Calculated properties

Compound, Space group, Case, Functional, Frequency at 50% cumulative lattice thermal conductivity for 100 nm grains [cm-1], Frequency at 90% cumulative lattice thermal conductivity for 100 nm grains [cm-1]
Sr₆MnIn(BO₃)₆, "P1̄, No. 2", at 600 K, r2SCAN+U, 59, 162
NiMnTi₂O₆, "R3, No. 146", at 600 K, r2SCAN+U, 96, 247
KGaPH, "P3m1, No. 156", at 300 K, r2SCAN, 78, 139
SnSe2, R-3m, at 600 K, r2SCAN+rVV10, 63, 131
HfCl₄, "P2/c, No. 13", at 300 K, r2SCAN+rVV10, 28, 120
Y2OS2, P21/c, at 600 K, r2SCAN, 66, 191
AgZn2MnSe4, I-42m, at 300 K, r2SCAN, 40, 102
LiNi2P3O10, P21/m, at 600 K, r2SCAN+U, 76, 252